DFT results

Q: What does LAK on r2SCAN geometries give for an O atom (bonded to 2 In and 1 Zn; to 3 In and 1 Zn without the defect; 2.26 Å from the defect) at an O vacancy (charge 0; the missing O was bonded to 3 In and 1 Ga; nearest metals In at 2.2 Å, Ga at 2.2 Å, In at 2.4 Å, In at 2.8 Å and In at 3.0 Å) in low-density a-InGaZnO<sub>4</sub> (ρ = 5.53 g/cm³) (remark: such values missed their lab check; a learned potential made the glass; the sign means little, as η is near 1)?
A: The quadrupole coupling C_Q of ¹⁷O is 4.08 MHz.

Task: estimate the HSE06 on r2SCAN geometries result for an O atom (bonded to 4 In; 3.14 Å from the defect) at an O vacancy holding two H (charge 0; as two H on metals; the missing O was bonded to 4 In; nearest metals In at 2.1 Å, In at 2.2 Å, In at 2.3 Å, In at 2.3 Å and In at 3.4 Å) in amorphous In-Ga-Zn-O (In:Ga:Zn = 10:1:1) (remark: such values missed their lab check; a learned potential made the glass).
Answer: quadrupole coupling C_Q of ¹⁷O -1.85 MHz

Q: What does r2SCAN give for an O atom (neighbours Ga at 1.81 Å (which has 4 O), In at 2.13 Å (6 O), In at 2.18 Å (4 O); 2.62 Å from the defect) at an O vacancy holding one H (charge +1; as H on metal; the missing O was bonded to 3 In and 1 Ga; nearest metals In at 2.1 Å, Ga at 2.2 Å, In at 2.3 Å, In at 2.7 Å and Zn at 3.0 Å) in amorphous In-Ga-Zn oxide (In:Ga:Zn = 4:1:1) (remark: such values missed their lab check; a learned potential made the glass)?
A: The quadrupole coupling C_Q of ¹⁷O is 5.41 MHz and the field-gradient asymmetry η is 0.30.

Task: estimate the r2SCAN with semicore states result for an O atom (bonded to 3 In at 2.07 to 2.08 Å) in amorphous In-Ga-Zn-O (In:Ga:Zn = 3:1:1) (sample 2, generated by quenching, no defect introduced) (remark: such values missed their lab check; a learned potential made the glass).
Answer: quadrupole coupling C_Q of ¹⁷O 5.03 MHz